We ran PBE on B1 ScSb(001) surface (8.8 Å film) and found that its workfunction is 4.1 eV.
We ran PBE on the (110) surface of MnZn (space group Pm-3m) (8.3 Å film) and found that its workfunction is 4.7 eV.
We ran PBE on the (100) surface of TiFe3Co2 (space group Cmmm) (4.0 Å film) (remark: doubtful) and found that its workfunction is 4.5 eV.
When the (010) surface of ZrTiSi2 (space group Pmn21) (6.7 Å film) is calculated with PBEsol, the workfunction is 2.7 eV.
When a sheet of ScGe2SbSe5 (space group P3m1) (2 layers) is calculated with LDA (remark: doubtful), the workfunction is 4.2 eV.
When NbAs(110) surface (space group I4_1md, #109) (4.9 Å film) is calculated with LDA, the workfunction is 4.9 eV.
When Al4YN5(100) surface (space group C2/m, #12) (4.3 Å film) is calculated with LDA, the workfunction is 5.3 eV.
We ran PBE on the (111) surface of L12 AuPd3 (space group Pm-3m) (9.1 Å film) and found that its workfunction is 5.3 eV.
When MAX-phase GaTa2C(11-20) surface (6.2 Å film) is calculated with PBEsol, the workfunction is 3.9 eV.
We ran rVV10 on rutile-type IrO2(001) surface (4.8 Å film) and found that its workfunction is 5.1 eV.
When trigonal Te(0001) surface (space group P3_121, #152) (9.9 Å film) is calculated with LDA, the workfunction is 4.9 eV. As measured, Te (P3121) has a work function of 4.73 eV (thermal work function).
When rocksalt MnO(110) surface (space group Fm-3m, #225) (9.4 Å film) is calculated with PBE (remark: not the ground state), the workfunction is 3.4 eV.
We ran r2SCAN on MnP-type NiGe(100) surface (13.5 Å film) and found that its workfunction is 4.7 eV.
When CSi2(10-10) surface (space group P-3m1, #164) (5.5 Å film) is calculated with PBEsol, the workfunction is 4.8 eV.
When a sheet of WMoTe4 (space group Pmn21) (2 layers) is calculated with PBE+D3(BJ), the workfunction is 4.4 eV.
When Heusler SnRh2Mn(110) surface (space group Fm-3m, #225) (8.8 Å film) is calculated with LDA, the workfunction is 4.9 eV.